First-principles data

| formula | symmetry | functional | result |
|---|---|---|---|
| CaNiPtO₄ | Imma | r2SCAN+U | electron DOS effective mass 3.9 m_0; effective conduction band density of states (300 K) 1.9e+20 cm⁻³; separation between the lowest conduction band and the next one of the same spin 0.00 eV; hole effective mass mh* 2.0 m_0; hole DOS mass mdh 3.5 m_0; valence band effective density of states Nv at 300 K 1.6e+20 cm⁻³ |
| Fe2(HPO3)F2 | Pnma | r2SCAN+U | bulk-to-shear modulus ratio 2.13; P-wave velocity VP 5.78 km/s; transverse elastic wave velocity vt 3.10 km/s; Debye-averaged speed of sound 3.46 km/s; Debye temperature 460 K; κ_min 1.3 W m⁻¹ K⁻¹ |